When a surface N atom (bonded to 3 H and Si; donating an H bond to N, donating an H bond to O; level with the adsorbate-free surface's top heavy atom) beside reacted hexafluoroacetylacetone (enol) (split into C5HF6O2 (with no bond to the surface) and H (on N)) on β-Si3N4(0001) slab terminated by 6.0 NH2 and 6.0 NH per square nanometer of surface (adsorption density 0.67 nm⁻²) is calculated with r²SCAN on r²SCAN+rVV10 geometries (remark: other products may be lower), the ground-state QTAIM charge of N is -1.55 e and the final-state partial charge on N from Bader analysis, including the charge of the core hole is -1.45 e.
When an N atom (in C9H23HfN3; bonded to 2 C and Hf; accepting an H bond from O; one of 2 alike) of the adsorbed product of the step O-Hf(NEtMe)3* + H → O-Hf(NEtMe)2(NMeCHMe)* + H2 (earlier: Hf(NEtMe)4 binds at O-H and loses NEtMe as HNEtMe) on OH-terminated α-cristobalite SiO2(101) bearing 4.9 single Si–OH groups per square nanometer (adsorption density 0.61 nm⁻²) is calculated with r²SCAN on r²SCAN+rVV10 geometries (remark: the product may have lower forms), the ground-state QTAIM charge of N is -1.29 e, the final-state partial charge on N from Bader analysis, including the charge of the core hole is -1.20 e, the extra electrons in the adsorbate's Bader volumes with the core hole relative to the ground state (overestimate of charge transfer) is 0.15 and the spread of initial-state N 1s binding-energy shifts over like sites (maximum minus minimum) is 0.35 eV.
We ran DFT (r2SCAN) on F on N's site next to Sn on Ga's site in wurtzite GaN (P63mc) (charge +1) and found that its mean Bader charge per atom for 2 N atoms lying 3.5 Å from the defect center is -1.59 e and its mean Bader charge per atom for 3 Ga atoms lying 4.0 Å from the defect center is 1.63 e.
When a surface N atom (bonded to 3 H and Al; donating 2 H bonds to N, donating an H bond to O; 0.1 Å below the adsorbate-free surface's top heavy atom) beside reacted hexafluoroacetylacetone (enol) (split into C5HF6O2 (with no bond to the surface) and H (on N)) on (3NH2 + NH3)/AlN(0001) with one adsorbate on each top-layer Al (adsorption density 1.00 nm⁻²) is calculated with r²SCAN on r²SCAN+rVV10 geometries (remark: the slab has an unscreened polarization field; other products may be lower), the ground-state QTAIM charge of N is -1.55 e and the final-state partial charge on N from Bader analysis, including the charge of the core hole is -1.45 e.